DFT results

Calculations on a perovskite-type BaTiO3/BaSnO3 superlattice with (110) interfaces (alternating 3 and 1 cation planes, zero stress) with r2SCAN+rVV10 (remark: not checked against measurements) yield an energy relative to 0.75 perovskite BaTiO3 + 0.25 perovskite BaSnO3 of 0.6 meV per formula unit.